Pna21 MgGeN2(010) on P63mc ZnO(11-20) was studied in r2SCAN+rVV10 with HSE06 band edges, where its E_v(MgGeN₂) - E_v(ZnO) equals 0.206 eV and its E_c(MgGeN₂) - E_c(ZnO) equals 1.85 eV. Within r2SCAN+rVV10 with HSE06 band edges, Fm-3m Ca(111) on P63mc ZnO(10-10), fit 4 (remark: this method failed a lab check: a barrier's change between two metals on one substrate) is found to have a Φ_Bn of -0.265 eV and a Φ_Bp of 2.79 eV. ZnO(101̄0) [P6₃mc] covered by ZrSi₂(010) [Cmcm] was studied in r2SCAN+rVV10 (remark: this method failed a lab check: work of separation), where its work of separation (WoS) equals 2.10 J m-2. AlSb(001) with a Pb overlayer was studied in r2SCAN with HSE06 band edges (remark: this method failed a lab check: a barrier's change between two contacts on one III–V crystal; this method failed a lab check: a barrier's change between two nitrides or other such compounds on Si or Ge), where its Φ_Bn equals 1.19 eV and its Φ_Bp equals 0.385 eV. Within r2SCAN+rVV10, the K2NiF4-structured Sr₂TiO₄(001)/Sn(100) interface is found to have a vertical distance across the interface of 2.91 Å. Fm-3m Pt(100) on Ia-3 Lu2O3(100) was studied in r2SCAN+rVV10 with HSE06 band edges (remark: this method failed a lab check: a barrier's change between two metals on one substrate), where its Φ_Bn equals 2.86 eV and its Φ_Bp equals 2.85 eV. AlP(001) with a TiN overlayer was studied in r2SCAN with HSE06 band edges (remark: this method failed a lab check: a barrier's change between two contacts on one III–V crystal; this method failed a lab check: a barrier's change between two nitrides or other such compounds on Si or Ge), where its Φ_Bn equals 0.836 eV and its Φ_Bp equals 1.42 eV. CuGaSe₂(101) [I4̄2d] covered by KMgH₃(110) [Pm3̄m], lattice match 2 was studied in r2SCAN+rVV10, where its work of separation (WoS) equals 0.921 J m-2, its shortest nearest-neighbour distance across the interface equals 1.57 Å and its interfacial dipole equals -1.38 eV. Within r2SCAN+rVV10 with HSE06 band edges, AgBr(111) [Fm3̄m] grown on GaAs(111)B [F4̄3m], lattice match 3 is found to have an E_v(AgBr) - E_v(GaAs) of -1.06 eV and an E_c(AgBr) - E_c(GaAs) of -0.423 eV. Within a dielectric-dependent hybrid+SOC, β-Al0.25Ga1.75O3/β-Al0.75In0.5Ga0.75O3 on β-Ga2O3(001) is found to have an E_c(β-Al₀.₇₅In₀.₅Ga₀.₇₅O₃) - E_c(β-Al₀.₂₅Ga₁.₇₅O₃) of -0.125 eV, a calculated band gap of β-Al₀.₂₅Ga₁.₇₅O₃ of 5.23 eV and a calculated band gap of β-Al₀.₇₅In₀.₅Ga₀.₇₅O₃ of 4.99 eV. the CoSi₂(110)–single-layer WSSe (Se side down) interface was studied in r2SCAN+rVV10 with HSE06 band edges (remark: this method failed a lab check: a barrier's change between two contacts, against spectra), where its Φ_Bn equals 1.01 eV and its Φ_Bp equals 0.917 eV. HfZrO₄(001) [P1̄] [baddeleyite (001)] covered by TaC(100) [Fm3̄m], lattice match 2 was studied in r2SCAN+rVV10 (remark: this method failed a lab check: work of separation), where its work of separation (WoS) equals 1.93 J m-2. AgCoO₂(0001) [P6₃/mmc] covered by Zr(0001) [P6₃/mmc] was studied in r2SCAN+rVV10 (remark: this method failed a lab check: work of separation), where its work of separation (WoS) equals 2.85 J m-2. Fe(100) [Im3̄m] covered by CoGa₃(001) [P4₂/mnm], lattice match 2 was studied in r2SCAN+rVV10, where its work of separation (WoS) equals 3.88 J m-2, its shortest nearest-neighbour distance across the interface equals 2.39 Å and its Φ(CoGa₃) − Φ(Fe) equals 0.724 eV. CeO₂(110) [Fm3̄m] grown on Si(110) [Fd3̄m], lattice match 2 was studied in r2SCAN+rVV10 with HSE06 band edges, where its E_v(CeO₂) - E_v(Si) equals -2.40 eV and its E_c(CeO₂) - E_c(Si) equals -0.0400 eV. the Mo₀.₇₅W₀.₂₅Se₂/ZrSe₂ vdW heterojunction was studied in r2SCAN+rVV10 with HSE06 band edges (remark: this method failed a lab check: barrier for holes), where its E_v(ZrSe₂) - E_v(Mo₀.₇₅W₀.₂₅Se₂) equals -0.400 eV. PbTe(110) [Fm3̄m] covered by Y₂C₃(110) [I4̄3d] was studied in r2SCAN+rVV10 (remark: this method failed a lab check: work of separation), where its work of separation (WoS) equals 1.61 J m-2. an Ag(111) [Fm3̄m] contact to BaF₂(111) [Fm3̄m] was studied in r2SCAN+rVV10 with HSE06 band edges (remark: this method failed a lab check: a barrier's change between two metals on one substrate), where its Φ_Bn equals 3.37 eV and its Φ_Bp equals 5.47 eV. PbZrO₃(001) [Pbam] grown on Cu₃TaTe₄(100) [P4̄3m] was studied in r2SCAN+rVV10 with HSE06 band edges, where its E_v(PbZrO₃) - E_v(Cu₃TaTe₄) equals -0.846 eV and its E_c(PbZrO₃) - E_c(Cu₃TaTe₄) equals 1.05 eV. CuGaS₂(110) [I4̄2d] covered by Sr₂NBr(101̄1) [R3̄m] was studied in r2SCAN+rVV10, where its work of separation (WoS) equals 0.477 J m-2, its shortest nearest-neighbour distance across the interface equals 2.40 Å and its interfacial dipole equals -0.662 eV. Within r2SCAN+U, ludwigite-type BGaNi₂O₅ is found to have a formation energy per atom of -1.94 eV per atom. Within r2SCAN+rVV10 with HSE06 band edges, AlTaO₄(010) [Pbcn] grown on GaSb(110) [F4̄3m] is found to have an E_v(AlTaO₄) - E_v(GaSb) of -3.12 eV and an E_c(AlTaO₄) - E_c(GaSb) of 1.25 eV. the β-Al₀.₂₅In₀.₂₅Ga₁.₅O₃/β-Al₀.₅In₀.₅GaO₃ interface on a (2̄01) β-Al₀.₅In₀.₅GaO₃ substrate was studied in a dielectric-dependent hybrid+SOC (remark: this method failed a lab check: barrier for holes), where its E_v(β-Al₀.₂₅In₀.₂₅Ga₁.₅O₃) - E_v(β-Al₀.₅In₀.₅GaO₃) equals -0.230 eV. CdSe(0001) with a Bi overlayer was studied in r2SCAN, where its interface energy per unit area equals 0.503 J m-2. NbB(010) [Cmcm] covered by Li(110) [Im3̄m] was studied in r2SCAN+rVV10, where its work of separation (WoS) equals 2.11 J m-2, its shortest nearest-neighbour distance across the interface equals 2.38 Å and its Φ(Li) − Φ(NbB) equals -0.857 eV. Within r2SCAN+rVV10, SrH₂(100) [Pnma] covered by V₃B₂(100) [P4/mbm] is found to have a shortest nearest-neighbour distance across the interface of 1.78 Å and an interfacial dipole of 1.95 eV. the GaPSb (Sb content 6.25%)/ZnMgS (Zn content 87.5%) interface on a (110) GaP₀.₉₃₇₅Sb₀.₀₆₂₅ substrate was studied in HSE06+SOC, where its E_v(GaP₀.₉₃₇₅Sb₀.₀₆₂₅) - E_v(Zn₀.₈₇₅Mg₀.₁₂₅S) equals 1.39 eV, its calculated band gap of GaP₀.₉₃₇₅Sb₀.₀₆₂₅ equals 1.97 eV and its calculated band gap of Zn₀.₈₇₅Mg₀.₁₂₅S equals 3.31 eV. Within r2SCAN+rVV10 with HSE06 band edges, LiB₃O₅(100) [Pna2₁] grown on BaSnO₃(110) [Pm3̄m] is found to have an E_v(LiB₃O₅) - E_v(BaSnO₃) of 0.0575 eV and an E_c(LiB₃O₅) - E_c(BaSnO₃) of 5.89 eV. Within r2SCAN+rVV10 with HSE06 band edges, P3121 BaZnO2(01-12) on F-43m GaAs(110) is found to have an E_v(BaZnO₂) - E_v(GaAs) of -1.87 eV and an E_c(BaZnO₂) - E_c(GaAs) of 0.806 eV. C2/m Zn2V2O7(111) on P42/mnm TiO2(100) was studied in r2SCAN+rVV10 with HSE06 band edges, where its E_v(Zn₂V₂O₇) - E_v(TiO₂) equals -0.413 eV and its E_c(Zn₂V₂O₇) - E_c(TiO₂) equals -0.336 eV. Within r2SCAN+rVV10, WTeS on Mo0.75W0.25Se2 is found to have a binding energy per unit area of 17.5 meV Å⁻², a d_interlayer of 3.43 Å and an interfacial dipole of 0.0338 eV. SiS₂(110) [Ibam] grown on Si(100) [Fd3̄m] was studied in r2SCAN+rVV10 with HSE06 band edges, where its E_v(SiS₂) - E_v(Si) equals -2.31 eV and its E_c(SiS₂) - E_c(Si) equals 0.452 eV.